one HCl molecule on free-standing pristine hexagonal bilayer SiO2 was studied in HSE06-D3(BJ) on r2SCAN+rVV10 geometries (remark: r2SCAN+rVV10 missed its lab check on the few such cases measured; partly strain, at r2SCAN+rVV10's lattice constant), where its energy relative to the free gas (at the transition state for passing through) equals 1.44 eV, its barrier to pass through the sheet from its physisorption well equals 1.63 eV and its barrier from its well within the opening to the highest point of its way through equals 1.33 eV.
Within r2SCAN on r2SCAN+rVV10 geometries, a surface O atom (bonded to H and 2 Hf; donating an H bond to Br; 0.4 Å below the adsorbate-free surface's top heavy atom) beside reacted HBr (split into Br (on Hf) and H (on O)) on aminated m-HfO2(001) (3.8 μ-NH2 nm⁻², 3.8 μ-OH nm⁻²) (surface coverage 0.95 nm⁻²) (remark: the surface is metastable, as it has a lower form; other products may be lower) is found to have a Bader charge of O (ground state) of -1.33 e and a Bader charge of O (with the core hole, counting its charge) of -0.83 e.
Within DFT (r2SCAN), the nonpolar orthorhombic Pbcn polymorph of Hf0.5Zr0.5O2 at cation fractions of 3.12% Lu and 3.12% Ta (stress-free, Hf15Zr15LuTaO64 SQS supercell, one configuration) (remark: not checked against measurements) is found to have a shortest edge of the pseudocubic cell of 4.946 Å, a middle edge of the pseudocubic cell of 5.230 Å and a longest edge of the pseudocubic cell of 5.736 Å.
Within hybrid DFT (HSE06), a Ga atom (bonded to 6 O at 1.94 to 2.10 Å; 7.0 Å into the β-Ga2O3 from the interface) in a stack of amorphous SiO2 on (-201) β-Ga2O3 (remark: one small model of the interface) is found to have an intrinsic-atomic-orbital (IAO) charge of Ga (ground state) of 1.12 e.
Within rev-vdW-DF2, CH3F on tetragonal MoSi2(112) with Si termination is found to have a zero-point energy change on adsorption of 0.02 eV, a net Bader charge on the adsorbate of -0.04 e, a work function change on adsorption (one adsorbate per 1.24 nm²) of -0.19 eV and a highest harmonic wavenumber of the adsorbate of 3037 cm-1.
The P(O) defect in indium gallium zinc oxide [No. 10] (ordered cation arrangement, O site bonded to 2 Ga and 2 Zn at 2.03 Å on average, net magnetization 1 μB (q = +2), 0 μB (q = +1)) was studied in hybrid DFT (HSE06) (remark: one charge is never the lowest (negative U); such barriers missed their lab check, and real ones can be far lower), where its classical capture barrier from the configuration-coordinate curves (electron capture at charge +2) equals 0.12 eV, its Marcus capture barrier (electron capture at charge +2) equals 0.15 eV, its classical capture barrier from the configuration-coordinate curves (hole capture at charge +1) equals 0.04 eV and its Marcus capture barrier (hole capture at charge +1) equals 0.02 eV.
Within ωB97M-V/SMD//B3LYP-D4, Ge-Ge bond oxidation by aqueous peracetic acid (Ge cluster model GeH(GeH3)(OH)-GeH3) (extra explicit H2O: 3, etchant: 1 mol/L, reaction type: multistep oxidation) (remark: this method missed its lab check; probably too high, as this functional overestimates saddles with a long O-O bond) is found to have a Gibbs energy of the third transition state relative to the separated reactants (Ge-O forms, Ge-Ge breaks and O-O breaks, 25 °C) of 106.2 kJ/mol.
Within DFT (r2SCAN), the C(i) defect in nickel monoaluminide [No. 221] (most favorable C site, 2 Ni + 4 Al coordination, μ_C = μ(diamond)) (remark: not checked against measurements) is found to have a solution energy (without zero-point energy) of 3.12 eV.
Within r2SCAN+rVV10, a 4-atom Cu cluster adsorbed on Si(111) whose top Si atoms each carry one CH3 (lowest-energy structure found, unreacted with the surface) (remark: this method missed its lab check; an atom lies within the surface; may include a change of the surface itself; includes the cost of raising sunken adatoms to the surface) is found to have an energy to detach one atom as an isolated adatom of 0.56 eV.
Within B3LYP-D4/C-PCM, the second intermediate in the aqueous cleavage of the Si-N bond of Si(NH2)3-NHSiH3 (a cluster model of silicon nitride) by HO2⁻ (keeping its O-O bond) (3 further explicit waters, etchant at 1 mol/L, associative path; at this point: adduct) is found to have a Si-N distance (bond to the leaving group) of 2.186 Å, a Si-O distance (new bond) of 1.708 Å and an angle between the new bond and the bond to the leaving group of 85 degrees.
the reaction Al(CH3)3* → Al(CH3)2* + CH3* on Al-terminated θ-CuAl2(001) precovered with 2.2 hfac per nm² (1.83 nm² cell, hfac: hexafluoroacetylacetonate) was studied in r2SCAN+rVV10//rev-vdW-DF2 (remark: the same calculation in rev-vdW-DF2 missed its lab check on clean surfaces' barriers; the layer rearranges into a lower form than its reference; the surface itself rearranges; counts from the reactant's rearranged layer; the search may have missed a lower arrangement of the layer), where its activation barrier from the adsorbed reactant equals 0.41 eV.
the MoOI/Mo(321) adsorption system was studied in detailed balance with unit sticking on r2SCAN+rVV10//rev-vdW-DF2 (remark: the same calculation in rev-vdW-DF2 missed its lab check on binding energies), where its log10 of the desorption rate constant in s⁻¹ (200 °C) equals -62.4, its log10 of the desorption rate constant in s⁻¹ (300 °C) equals -48.3 and its log10 of the desorption rate constant in s⁻¹ (400 °C) equals -38.4.